Simulation summary

## OH-covered a-SiO$_2$ with 4.1 OH sites per nm², reaction O-H* + O-P(NMe2)2* → (O)2P(NMe2)* + HNMe2 (later ligand exchange; following O-H* + P(NMe2)3 → O-P(NMe2)2* + HNMe2; the grafted P is bonded to one O of the surface), cell area 1.45 nm²
HSE06-D3(BJ)//r2SCAN+rVV10 with a ωB97M-V cluster correction results
remark: r2SCAN+rVV10 missed its lab check on barriers; a lower path may exist; one patch of a glass that a learned potential made
activation energy: 1.31 eV
transition-state energy relative to the adsorbed products: 1.76 eV

## H-covered InN(000-1), reaction GaH(g) + H* → GaH2* (insertion in a surface bond) at a surface N atom, H on three top atoms in four, 1.30 nm² cell
RPBE//r2SCAN+rVV10 results
remark: not checked against measurements
energy barrier measured from the adsorbed state: 1.20 eV
E$_{TS}$ − E(separated reactants): 0.30 eV
reverse barrier: 1.07 eV